alpha-Ti (space group P63/mmc)
functional: LDA (VWN)
average DOS within approximately ±0.2 eV of the Fermi level: 1.093 states/eV per atom

hexagonal HfRuP, (11-20)-plane biaxial strain: -2%
functional: DFT (PBEsol)
strain along the (11-20) plane normal: 1.871 %

Co6 Ni1 Rh1 (space group #6)
functional: TPSS
net magnetic moment μ: 1.43 Bohr magnetons per atom

SrFe2OS2 (space group Pmmn)
functional: SevenNet-0 (machine-learned potential)
atomic volume: 20.9 A^3/atom